First-principles data

Ru(0001) at full monolayer H* coverage on fcc sites, tetrakis(dimethylamido)hafnium adsorbed, surface cell area 1.01 nm²; r²SCAN+rVV10; shortest distance from the molecule's Hf to the surface's Ru 4.06 angstrom; net QTAIM (Bader) charge of the adsorbed species 0.22 e